Simulation summary

Crystal, System, Theory, Remark, Activation barrier from the adsorbed reactant [eV]
the reaction Rh(Me-amd)(CO)2* → Rh(Me-amd)(CO)* + CO* on Rh(111) precovered with 10.2 H per nm², "1.57 nm² cell, Me-amd: N,N'-dimethylacetamidinate", RPBE//rev-vdW-DF2, a ligand is bound by another atom than usual, 0.13
the reaction OCCH2CO* → CH2CO* + CO* on Ir(100), -, rev-vdW-DF2, this method missed its lab check, 0.57